The point defect Y_Sr in layered perovskite RuSr₂O₄ (I4/mmm) (1 out of 10) was studied in DFT-r2SCAN, where its lattice constant a equals 3.863 Å, its lattice constant c equals 12.65 Å, its mean distance from the doped site to its 9 nearest neighbours equals 2.546 Å and its change in volume per atom equals -0.552 %.

Within vdW-DF3-opt1, a neutral Zr-on-Hf antisite in Hf3Zr3IrSb2 (P31m) (27-atom cell) is found to have a density of states within about 0.4 eV of the Fermi level of 0.781 states/eV per atom.

A (110)-oriented surface of cubic NiSrSi (P2₁3) (8.8-Å-thick slab) was studied in DFT-r2SCAN, where its surface energy equals 1.09 J/m².

Within DFT-r2SCAN, a neutral Ba vacancy in BaCaZn2Sn2 (P-3m1) (24-atom cell) is found to have a mean outward shift of the defect site's first shell of neighbours of 0.031 Å and a largest shift of a host atom of 0.091 Å.

monoclinic Ni₂TeSe₃ (C2/m) was studied in MACE-MPA-0 (machine-learned potential) (remark: doubtful: it includes the strain energy of another functional's geometry), where its formation energy equals -0.26 eV per atom.

A (101̄0)-oriented surface of 2H-AlCuO₂ (9.9-Å-thick slab) was studied in BEEF-vdW, where its electron affinity equals 3.58 eV.

PdAu4Ag3 (I4/mmm) was studied in EAM (force field) (remark: without LO-TO splitting), where its highest zone-center phonon equals 166 cm⁻¹.

Within AM05, the point defect Au_Si in tetragonal HfCo₂Si₂ (I4/mmm) (1 out of 10) is found to have a density of states within about 0.4 eV of the Fermi level of 0.614 states/eV per atom.

Within rVV10, Ta substituting for In (site 2 of 2) in γ-InSe (R3m) (1 in 14) is found to have a net spin moment of the cell of 2 μB and a largest spin moment on one atom of 0.895 μB.

Within HSE12s, a neutral Ag vacancy (next to 9 Ag and 3 Se) in Ag5Se (P-62m) (36-atom cell) is found to have a density of states within about 0.4 eV of the Fermi level of 0.183 states/eV per atom.

Within DFT-PBEsol, orthorhombic Cu₂Pb₃SrO₄F₄ (Amm2) is found to have a volume of 14.7 Å³ per atom.

Within DFT-PBEsol, a (100)-oriented surface of tetragonal Ir₂UGe₂ (P4/nmm) (8.3-Å-thick slab) (remark: not the ground state) is found to have a work function of 4.32 eV.

The neutral point defect V_Mg (site 1 of 2) in tetragonal CuPt₅Mg₄ (P4/mmm) (pure-element reservoirs, 40-atom supercell) was studied in SOGGA (remark: doubtful: it includes the strain energy of another functional's geometry), where its formation energy equals 3.12 eV.

Within DFT (LDA), a film, in (100) orientation, of Bi₂In₃Ba₂ (approximately 12 Å thick, indexed in the ordered unit cell, with Sb on the outermost Bi sites) is found to have a density of states within about 0.2 eV of the Fermi level of 0.495 states/eV per atom.

Within DFT-PBEsol, orthorhombic Al₃Co₃NbTa₂Li₃ (Imm2) is found to have a transverse speed of sound in a polycrystal of 3.662 km/s and an elastic Debye temperature of 516.7 K.

A film, in (001) orientation, of Ni₄Pt₅ (≈8-Å-thick layer, film plane {210} in the underlying cubic frame, outermost Ni exchanged for Au) was studied in DFT-HSE06 (remark: doubtful), where its work function equals 5.03 eV.

A (112̄0)-oriented surface of rhombohedral ZrCaP₂ (R3m) (9.4-Å-thick slab) was studied in optB86b-vdW, where its ionization energy equals 4.10 eV.

In5AlP5Sb (P3m1) was studied in DFT-r2SCAN, where its lattice constant a equals 4.194 Å and its lattice constant c equals 20.69 Å.

tetragonal Ni₂Co₅Fe (I4/mmm) was studied in PBEsol+SOC, where its density of states within about 0.2 eV of the Fermi level equals 1.191 states/eV per atom, its largest spin moment on one atom equals 2.564 μB and its largest orbital moment on one atom, in size equals 0.081 μB.

A neutral Zn vacancy (next to 4 Al and 8 Zn) in Zn7Al (C2/m) (32-atom cell) was studied in OFR2, where its density of states within about 0.4 eV of the Fermi level equals 0.325 states/eV per atom.

The point defect Bi_Te in kotulskite (PdTe) (1 out of 16) was studied in SG4, where its density of states within about 0.4 eV of the Fermi level equals 0.476 states/eV per atom.

Ni9AgAu2C3 (P-3m1) was studied in optPBE-vdW, where its magnetic moment equals 0.12 μB per atom.

A (112̄0)-oriented surface of trigonal CrTl₂F₆ (P3̄m1) (8.7-Å-thick slab) was studied in DFT-r2SCAN, where its ionization energy equals 6.95 eV.

A (110)-oriented surface of ZB InP (18.7-Å-thick slab) was studied in DFT (LDA), where its calculated smallest direct gap equals 0.740 eV. As measured, bulk InP (sphalerite, F-43m) has a band gap of 1.3 eV.

A (112̄0)-oriented surface of rhombohedral In₅AsSb₄ (R3̄m) (6.3-Å-thick slab) was studied in DFT-r2SCAN, where its work function equals 4.14 eV.

The neutral point defect V_S (next to 1 Cd and 5 Pb) in monoclinic SnCdPb₆S₈ (P2/m) (pure-element reservoirs, 32-atom supercell) was studied in DFT (LDA), where its formation energy equals 2.35 eV.

orthorhombic NiCoCuO₄ (Imma) was studied in DFT-r2SCAN (remark: doubtful: a missing or small moment may come from starting with too little spin, or none), where its calculated widest gap near the Fermi level equals 0.231 eV and its calculated gap between filled and empty levels equals 0.231 eV.

Within vdW-DF2, tetragonal Pd₆PtSc (P4/mmm) is found to have a density of states within about 0.4 eV of the Fermi level of 1.161 states/eV per atom.

The neutral point defect V_Y in trigonal Pt₂YSrP₂ (P3̄m1) (pure-element reservoirs, 24-atom supercell) was studied in MACE-MPA-0 (machine-learned potential), where its formation energy equals 4.60 eV.

The neutral point defect Ti_Sr (site 2 of 4) in tetragonal Ti₈Sr₅Ba₃O₂₄ (P4/mmm) (40-atom simulation cell) was studied in B3LYP, where its net spin moment of the cell equals 2 μB and its largest spin moment on one atom equals 1.734 μB.

Within DFT-HSE06, a film, in (101) orientation, of Ga₂PdSc₃ (≈9-Å-thick layer, film plane {310} in the underlying cubic frame, outermost Ga exchanged for Pb) is found to have a work function of 3.62 eV.

rhombohedral Pd₄Yb₃ (R3̄) was studied in DFT (LDA), where its density of states within about 0.4 eV of the Fermi level equals 0.368 states/eV per atom.